Simulation summary

| crystal | symmetry | system | method | specific surface energy [J/m2] |
|---|---|---|---|---|
| lutetium scandate (10-10) | P63cm | - | r2SCAN meta-GGA | 1.37 |
| TiNi3 (0001) | P63/mmc | no spin | r2SCAN meta-GGA | 2.35 |
| YMnCo4 (301) | I-4m2 | - | r2SCAN meta-GGA | 1.99 |
| scheelite-type rubidium pertechnetate (112) | I41/a | - | r2SCAN meta-GGA | 0.19 |